DFT results

ZnSr$_3$Sb$_2$O$_9$ (#164) | hybrid DFT (HSE06) | calculated smallest direct gap: 2.619 eV
Hf3FeIr2 (P4/mmm), -1.2% biaxial strain in the (001) plane | DFT (PBEsol) | calculated band gap: 0.00 eV
TaNbN2 (Imm2), -1% biaxial strain in the (001) plane | SCAN | mean electron mass: 0.44 m_e
LaTiNi (Pnma) | DFT (r2SCAN) | energy of formation: -0.13 eV/atom
AlCr$_2$YO$_6$ (#146) | DFT (r2SCAN) | volume: 10.4 Å³/atom
Yb2O2S (P-3m1), at 12 GPa | DFT (r2SCAN) (remark: 4f levels left out) | hole mass (harmonic mean over directions): 0.883 m_e
RuPd3Ir2Si3 (Ima2) | TM | density of states within about 0.4 eV of the Fermi level: 0.683 states/eV per atom
CdMg$_2$Se$_2$Te (#36) | PET-MAD-S 1.6 (machine-learned potential) | lowest optical phonon at the zone centre (negative if imaginary): 41.83 cm⁻¹